Simulation summary

We ran r²SCAN+rVV10 on a film of Os(10$\bar{1}$0) on Nb$_{4}$N$_{5}$(100) and found that its interfacial work of separation is 3.54 J m-2, its shortest interfacial contact distance is 2.02 Å and its work function difference (Os minus Nb$_{4}$N$_{5}$) is 2.01 eV.
We ran r²SCAN+rVV10 on a film of Sm$_{2}$O$_{2}$Te(103) on InGaSb$_{2}$(112) [zincblende (110)] and found that its interfacial work of separation is 0.67 J m-2, its shortest interfacial contact distance is 1.93 Å and its dipole-induced potential shift at the interface is -0.95 eV.
When the In$_{x}$Ga$_{1-x}$P (x = 0.5)/GaAs$_{1-x}$P$_{x}$ (x = 0.375) heterojunction on a (001) GaAs substrate is calculated with HSE06 + spin-orbit coupling, the conduction band offset E$_{c}$(GaAs$_{0.625}$P$_{0.375}$) − E$_{c}$(In$_{0.5}$Ga$_{0.5}$P) is 0.021 eV, the valence band offset E$_{v}$(In$_{0.5}$Ga$_{0.5}$P) − E$_{v}$(GaAs$_{0.625}$P$_{0.375}$) is -0.356 eV, the calculated band gap of In$_{0.5}$Ga$_{0.5}$P is 1.940 eV and the calculated band gap of GaAs$_{0.625}$P$_{0.375}$ is 1.605 eV.
When crystalline HfTiC$_{2}$ on a-HfO$_{2}$ is calculated with r²SCAN with HSE06 band edges (remark: a learned potential made the glass; doubtful), the Schottky barrier Φ$_{p}$ is 3.192 eV.
When the InN(10$\bar{1}$0)/LiOH(001) interface is calculated with r²SCAN+rVV10 with HSE06 band edges, the valence band offset E$_{v}$(InN) − E$_{v}$(LiOH) is 2.93 eV and the conduction band offset E$_{c}$(InN) − E$_{c}$(LiOH) is -2.58 eV.
We ran r²SCAN+rVV10 with HSE06 band edges on a bilayer with PtTe$_{2}$ on top of PtS$_{2}$ and found that its conduction band offset E$_{c}$(PtTe$_{2}$) − E$_{c}$(PtS$_{2}$) is 0.186 eV.
When a film of TaIr$_{3}$(110) on InSe(0001) (P6$_{3}$/mmc) is calculated with r²SCAN+rVV10 (remark: this method failed a lab check: work of separation), the interfacial work of separation is 1.25 J m-2.
When the 4H-SiC–a-Y$_{0.7}$Tb$_{0.3}$O$_{1.09}$N$_{0.27}$ interface is calculated with dielectric-dependent PBE0 (remark: a learned potential made the glass; 4f levels left out), the calculated energy gap of the insulator is 3.841 eV.
When the OsB$_{2}$–β-Ga$_{2}$O$_{3}$(100) interface is calculated with r²SCAN, the interfacial energy is 1.07 J m-2.
When the Ge–a-Tm$_{0.9}$Nb$_{0.1}$O$_{1.6}$ interface is calculated with r²SCAN with hybrid band edges (remark: a learned potential made the glass; this method failed its lab check; 4f levels left out), the conduction band offset E$_{c}$(Tm$_{0.9}$Nb$_{0.1}$O$_{1.6}$) − E$_{c}$(Ge) is 2.517 eV and the valence band offset E$_{v}$(Ge) − E$_{v}$(Tm$_{0.9}$Nb$_{0.1}$O$_{1.6}$) is 2.496 eV.
We ran r²SCAN+rVV10 with HSE06 band edges on P63/mmc Hf3Al3C5(0001) on Pbcm PbO(100) (remark: this method failed a lab check: a barrier's change between two metals on one substrate) and found that its Schottky barrier Φ$_{n}$ is 0.30 eV and its Schottky barrier Φ$_{p}$ is 2.60 eV.
When the Re–4H-SiC(000$\bar{1}$) interface is calculated with r²SCAN with HSE06 band edges (remark: this method failed its lab check), the Schottky barrier Φ$_{n}$ is 1.26 eV and the Schottky barrier Φ$_{p}$ is 1.88 eV. Experimentally, Re on SiC (6H) has a Schottky barrier for electrons of 0.8 eV (single crystal, (0001) face, 298 K, n-type, Si-face, XPS).
When the cubic SrZrO$_{3}$(100)/IrP$_{3}$(100) interface is calculated with r²SCAN+rVV10 with HSE06 band edges, the valence band offset E$_{v}$(SrZrO$_{3}$) − E$_{v}$(IrP$_{3}$) is -2.31 eV and the conduction band offset E$_{c}$(SrZrO$_{3}$) − E$_{c}$(IrP$_{3}$) is 1.84 eV.
When I41/amd BaCu2O2(001) on P4/nmm LaCuOSe(102) is calculated with r²SCAN+rVV10, the interfacial work of separation is 1.17 J m-2, the shortest interfacial contact distance is 1.89 Å and the dipole-induced potential shift at the interface is -1.88 eV.
When a film of Nb(110) on 4H SiC(10$\bar{1}$0) is calculated with r²SCAN+rVV10, the shortest interfacial contact distance is 2.10 Å and the dipole-induced potential shift at the interface is -0.20 eV.
We ran r²SCAN+rVV10 on a film of ZrSi$_{2}$(001) on TeO$_{3}$(11$\bar{2}$0) (remark: this method failed a lab check: work of separation) and found that its interfacial work of separation is 4.72 J m-2.
We ran r²SCAN on crystalline Ta3Ir on amorphous HfSiO4 with 7 O/nm² between them (remark: a learned potential made the glass; this method failed its lab check) and found that its effective work function of the metal on the dielectric is 4.592 eV.
We ran r²SCAN+rVV10 on P-1 Te3SeO8(001) on P-4m2 AlInP2(100) [zincblende (110)] and found that its interfacial work of separation is 0.76 J m-2, its shortest interfacial contact distance is 1.80 Å and its dipole-induced potential shift at the interface is -1.15 eV.
We ran r²SCAN+rVV10 on a film of Nb(110) on CrSBr(001) and found that its shortest interfacial contact distance is 2.75 Å and its dipole-induced potential shift at the interface is -0.80 eV.
When Pnma Sn2S3(001) on P-3m1 CaI2(0001) is calculated with r²SCAN+rVV10, the interfacial work of separation is 0.17 J m-2, the shortest interfacial contact distance is 3.70 Å and the dipole-induced potential shift at the interface is 0.19 eV.
We ran r²SCAN+rVV10 with HSE06 band edges on the AgAlSe$_{2}$(101)/InSe(0001) (P$\bar{6}$m2) interface and found that its valence band offset E$_{v}$(AgAlSe$_{2}$) − E$_{v}$(InSe) is -0.26 eV and its conduction band offset E$_{c}$(AgAlSe$_{2}$) − E$_{c}$(InSe) is 0.95 eV.
We ran r²SCAN+rVV10 on a film of Al(111) on SrHg(111) and found that its interfacial work of separation is 1.44 J m-2, its shortest interfacial contact distance is 2.80 Å and its work function difference (Al minus SrHg) is 1.02 eV.
When RuAl(110) on Zr-ended SrZrO3(010) (orthorhombic perovskite structure) is calculated with r²SCAN+rVV10 with HSE06 band edges, the Schottky barrier Φ$_{n}$ is 1.82 eV.
When TiAl(101) on a VB(111) substrate is calculated with r²SCAN+rVV10, the interfacial work of separation is 4.53 J m-2, the work of adhesion W$_{ad}$ (at most 2γ_metal) is 4.09 J m-2, the angle of contact is 0 degrees and the separation between the metal and substrate slabs is 1.73 Å.